DFT results

Q: What does hybrid DFT (HSE06) give for the (110) surface of Ti3TaRu4 (P4/mmm) (6.5 Å film)?
A: The work function is 4.6 eV.

Task: estimate the r2SCAN+SOC result for the (001) face of Pt8Sn (I4/mmm, tetragonal) (thickness t = 4.0 Å).
Answer: work function 5.4 eV

Task: estimate the mTASK result for the (11-20) face of NaRhS2 (P-3m1, trigonal) (thickness t = 5.4 Å).
Answer: work function 4.2 eV

Task: estimate the mBEEF result for the (100) face of YbMn2Ge2 (I4/mmm, tetragonal) (thickness t = 7.8 Å) (remark: doubtful).
Answer: work function 4.0 eV

Q: What does DFT (r2SCAN) give for the (11-20) face of HfZrBiSb (P-3m1, trigonal) (thickness t = 4.1 Å) (remark: doubtful)?
A: The work function is 4.5 eV.

Task: estimate the AM05 result for the (11-20) face of LaRuCo2 (R3m, rhombohedral) (thickness t = 6.2 Å).
Answer: work function 3.0 eV

Q: What does DFT (r2SCAN) give for the (010) surface of ZrTiNbN3 (C2/c) (9.3 Å film)?
A: The work function is 2.9 eV.

Task: estimate the optPBE-vdW result for the (11-20) face of Fe2Co3Ni2 (R3m, rhombohedral) (thickness t = 3.7 Å).
Answer: work function 4.5 eV